| compound | space group | system | functional | remark | result |
|---|---|---|---|---|---|
| rhombohedral LaAlO3 | - | Si_Al-N_O pair, charge +4, C1 symmetry, local vibrational mode: the highest of 5 found about its light atoms | HSE06 at r²SCAN's lattice | its lab check passed, but had no case like this | ν_harm 1058 1/cm |
| α-cristobalite SiO2(101) at a surface fluorine density of 4.9 nm⁻² | - | ligand transfer F* + Al(CH3)2(OCH3) → OCH3* + AlF(CH3)2, which hands OCH3 to a top Si atom (originally bonded to 3 O and 1 F), in-plane supercell area: 1.63 nm2 | HSE06-D3(BJ)//r²SCAN+rVV10 | not checked against measurements | adsorption energy of the reactant in the initial state, negative when bound -1.20 eV; overall reaction energy, separated reactants to separated products -0.36 eV |
| 0.25 ML O(hcp)/Ru(0001)-(2×2) | - | surface Ru atom (bonded to H, O and 9 Ru; 1.2 Å below the adsorbate-free surface's top heavy atom; one of 2 alike) beside reacted SiH2(NEt2)2 (split into C8H20N2Si (on O and Ru) and 2 × H (on Ru)), adsorbed at a surface density of 0.57 × 10¹⁴ per cm² | RPBE ΔSCF on r²SCAN+rVV10 geometries | its lab check passed, but had no case like this; other products may be lower | BE(Ru 3d5/2) relative to the Fermi edge with single-line experimental calibration 280.02 eV; EB(Ru 3d5/2) − EB(substrate Ru 3d5/2) 0.03 eV |
| bare monoclinic HfO2(-111) | - | N atom (in C9H17N2Zr; bonded to 2 C and Zr, and to Hf of the surface; one of 2 alike) of the adsorbed product of the step ZrCp(NMe2)3 → Zr(C5H5)(NMe2)2* + NMe2*, coverage 0.76 per nm² | PBEsol ΔSCF on r²SCAN+rVV10 geometries | its lab check passed, but had no case like this; the product may have lower forms | N 1s core ionization energy (relative to the vacuum level of the surface with no adsorbate, calibrated using one experimental peak) 403.66 eV |
| missing oxygen atom in amorphous In-Ga-Zn oxide with In, Ga and Zn in the atomic ratio 1:2:1 | - | site average | DD-PBE0 | a learned potential made the glass; not checked against measurements | trap depth Ec − Et (+2/0) 0.56 eV; Ec − E(+2/0), both charge states taken after any downhill hop 0.25 eV |
| Si(111), with one OH on each top Si atom | - | ordered monolayer of the aminosilane C16H37NSi (O-H* + R-SiMe2(NMe2) → O-SiMe2R* + HNMe2, R = dodecyl), surface density 2.23 molecules per nm², 2 in each cell | r²SCAN+rVV10 on rev-vdW-DF2 geometries | this kind of calculation missed its lab check; such changes were mostly too negative | coating-induced work function change Δφ from the vacuum level shift under flat-band conditions -0.17 eV |
| the reaction AlCl* + H* → Al* + HCl* on Al/Cu-terminated θ-CuAl2(101) | - | - | harmonic transition-state theory on r²SCAN+rVV10//rev-vdW-DF2 | the same calculation in rev-vdW-DF2 missed its lab check on barriers | log10 of the forward rate constant in s⁻¹ at 200 °C, per site at unit coverages -7.1; log10 of the forward rate constant in s⁻¹ at 300 °C, per site at unit coverages -3.5; log10 of the forward rate constant in s⁻¹ at 400 °C, per site at unit coverages -1.0; log10 of the reverse reaction rate per site in s⁻¹ at unit coverages and 300 °C 10.9 |
| aqueous Si–N bond cleavage in SiH(OH)2-NHSiH3 (Si3N4 cluster model) by H2O with the assistance of NH3 | - | associative attack at 1 molar etchant, with 3 more water molecules included explicitly | ωB97M-V/SMD//B3LYP-D4 | this method missed its lab check | complexation free energy at 25 °C (reactant complex minus separated reactants) 21.6 kJ/mol; G(TS1) − G(separated reactants) for Si–O bond formation with H transfer at 25 °C 53.7 kJ/mol; Gibbs free energy at 25 °C of adduct intermediate Int1 referenced to the infinitely separated reactants 45.1 kJ/mol; Gibbs energy ΔG of transition state 2 (transfer of hydrogen) relative to the infinitely separated reactants at 25 °C 57.9 kJ/mol; Gibbs free energy of the second intermediate (adduct) relative to the separated reactants at 25 °C 24.6 kJ/mol; relative Gibbs energy of the post-reaction complex (25 °C, separated reactants as zero) -10.6 kJ/mol |
| gas-phase conversion of Ti(CH3)(NH2)Cl2 to Ti(CH3)(NH2)2Cl via protonolysis by NH3 with release of HCl | - | - | ωB97X-D3(BJ) | - | molar activation entropy from infinitely separated reactants along the singlet reaction path at 1 bar and 298 K -145.0 J/(mol K); zero-point vibrational energy contribution to the enthalpy of activation from separated reactants along the singlet path -8.6 kJ/mol |
| bare W(110) | - | F atom (bonded to W; F-W 1.84 Å; one of 2 alike) of intact adsorbed WF6, coverage 0.88 per nm² | r²SCAN+rVV10 | at best metastable, as a reacted form is lower | vertical distance above the highest heavy atom of the adsorbate-free surface 3.5 Å |
| Ir(111) (clean) | - | band of the bend of CH bonded to two C and Ir (mixed with the C-C stretch of CH bonded to two C and Ir; the highest in wavenumber of 5 such; 2 modes per cell) at the reacting site before the step C5H5* + H* → CpH (earlier: CpH dissociates at a bond to H), slab model with a cell area of 1.0 nm² | GGA-PBEsol | not checked against measurements | IR intensity per cell with the field normal to the surface 0.0 km/mol |
| niobium substituted on the hafnium site at the 180° domain wall on (100) in ferroelectric Pca2_1 HfO2 | - | tetragonal order reversed, polar layers in registry, q = +1 e, defect site (0, 0, 0) referred to the non-polar parent cell, 1 defect / 51 Å² of wall, O-through-cation-plane wall motion | LDA on r²SCAN+rVV10 geometries | not checked against measurements | intrinsic domain-wall motion barrier (no defect) for the same wall area 0.124 eV |
| inward migration of oxygen at the Co/Si-terminated (110) surface of CoSi2 | - | weakest-bound atom of a 4.9 atoms/nm² O adlayer (4 per supercell), from its preferred adsorption site to its preferred subsurface site in the top 2.15 Å, others still adsorbed | r²SCAN+rVV10 + harmonic transition-state theory on rescaled rev-vdW-DF2 geometries and vibrations | not checked against measurements | lg(k/s⁻¹) at 200 °C -19.2; lg(k/s⁻¹) at 300 °C -13.6; lg(k/s⁻¹) at 400 °C -9.7 |
| N on O's site with added H near the interface of amorphous Al2O3 on amorphous InGa3Zn2O8 | - | 2.5 Å into the amorphous InGa3Zn2O8 from interface 1 | HISS | one site in one model; includes a wider rearrangement of the stack; the passivant doesn't stay bonded at the defect; not checked against measurements | energy released on binding a free H atom, with the defect in charge state +1 both before and after 3.63 eV |
| amorphous SrTiO3 | - | reaction Sr-O + NH3 → Sr-NH2 + H-O of one molecule with one Sr-O bond, at one 2.79 Å bond picked as typical, with the attacked Sr bonded to 8 O, and the leaving O to 3 Ti and 2 Sr at angles of 75°, 83°, 88° and 161° to the bond | PBE0-D3(BJ) on r²SCAN+rVV10 geometries | not checked against measurements; a learned potential made the glass; other bonds change too; the search is unsure in glasses with a metal | E(pre-reaction complex) − E(empty glass) − E(free molecule) 1.03 eV |
| homogeneous gas reaction SiH2I2 + SiHCl → SiH2ClSiHI2 (bond insertion) | - | - | r²SCAN-D4//ωB97X-D3(BJ) | the same calculation in ωB97M-V missed its lab check on activation energies | activation enthalpy ΔH‡ at 298 K for the singlet pathway from isolated reactants -33.0 kJ/mol |
| polar orthorhombic (Pca21) ZrO2 with Lu on 6.25% of the cation sites and compensating vacancies on 1.56% of the O sites | - | (001) film at 0% biaxial strain, one quasi-random Zr30Lu2O63 cell, uniform polarization reversal through the tetragonal structure | r²SCAN+rVV10 | - | average relative displacement of anions and cations on polarization reversal 0.537 Å; effective anion charge averaged over the switching path -1.97 e |
| AlSb | F-43m, no. 216 | recoil event initiated on the aluminum sublattice, struck atom coordinated to 4 Sb, 144 atoms per cell, 0 K, momentum transfer along [-1 1 0.2], 43° off the direction to a bonded atom, Al lying 4.3 Å downrange at a lateral offset of 0.6 Å | r²SCAN molecular dynamics | not checked against measurements | Ed (any lasting lattice damage) 9.52 eV; threshold displacement energy for Frenkel pair formation (not necessarily involving the struck atom) 9.52 eV |
| the gas-phase dissociation Sc(vinyl)3 → Sc(vinyl)2 + C2H3 | - | - | CCSD(T)//ωB97X-D3(BJ) | not checked against measurements | dissociation energy at 0 K 3.80 eV |
| unsaturated As bond with As, Ga and In back-bonds, one each, near the interface of Al2O3 on As-terminated In0.5Ga0.5As(001) | - | 1.4 Å into the In0.5Ga0.5As from interface 2, the lower As-terminated (001) face of In0.5Ga0.5As against Al2O3, total charge 0, reaction: among the atoms of As-H + HF, a step that breaks As-H, As-H and Al-F and forms As-F and H-H | RPBE | one path at one site in one model; a more direct path may be much lower; more than one step, with one saddle converged; no saddle lies above both ends; not checked against measurements | ETS − EIS 1.79 eV |
| HfF4(100) with one added HfF4 unit | - | reaction Hf* + 4 F* + 2 SiI4(g) → HfF2I2(g) + 2 SiFI3(g) at the added Hf atom (originally bonded to 6 F), 1.52 nm² cell | r²SCAN+rVV10 | this method missed its lab check on which materials etch | overall reaction energy per removed atom 1.61 eV |
| Mo(110) (clean) | - | band of the in-plane vibration of H bonded to three Mo (the highest in wavenumber of 3 such; 2 modes per cell) at the reacting site after the step SiH2* → SiH* + H* (earlier: SiH4 dissociates at its bond to H, then the fragment gives H to the face), slab model with a cell area of 1.1 nm² | GGA-PBEsol | such values missed their lab check in r2SCAN+rVV10; the product may have lower forms | intensity-weighted average harmonic wavenumber 934 1/cm |
| uncovered (110) surface of TiO2 in the rutile structure | - | etch step *Ti + *OH + HF(g) → *Ti-F + H2O(g) (HF turning OH into H2O; once the site has reacted with 1 HF), in-plane supercell area: 1.15 nm2 | RPBE//r²SCAN+rVV10 | not checked against measurements; sensitive to the slab's thickness | overall reaction energy, separated reactants to separated products 0.07 eV; ΔE (separated reactants → separated products, best site) -0.49 eV; final-state energy before desorption, relative to the separated reactants -0.68 eV |
| transport of a substitutional Si atom with an accompanying vacancy on the Ru sublattice along the Σ3 (112)[1-10] symmetric tilt grain boundary of CsCl-prototype RuAl | - | - | RPBE | not checked against measurements; the defect's lowest form includes an antisite, and might come apart | segregation energy of the defect from the RuAl lattice interior (negative = trapped at the boundary) -1.27 eV |